DFT results

bare Ru(0001), reaction [C2H3O2]* + AlMe3 → Me* + [C2H3O2]AlMe2* (AlMe3 = trimethylaluminium) at a full inhibitor layer of acetic acid (bound by AcOH → C2H3O2* + ½ H2; 7.6 per nm²), less one molecule per cell,, 1.57 nm² cell by r2SCAN+rVV10 (remark: an unconfirmed saddle) -> transition-state Bader charge of the reacting Ru atom 0.08 e, transition-state Bader charge of the reacting O atom -1.23 e, transition-state Bader charge of the reacting Al atom 2.35 e, transition-state Bader charge of the reacting C atom -0.83 e